rev-vdW-DF2 run on Cu(CH3NC(CH3)NCH2) adsorbed on Al-terminated θ-CuAl2(001) (remark: some starts fell apart, so it may be short-lived) finished: shortest bond from adsorbate Cu to surface Cu = 2.36 Å, shortest bond from adsorbate Cu to surface Al = 2.52 Å, shortest bond from adsorbate C to surface Al = 2.05 Å, shortest bond from adsorbate N to surface Al = 1.91 Å, longest C-N bond length within the adsorbate = 1.47 Å, C-C bond length within the adsorbate = 1.50 Å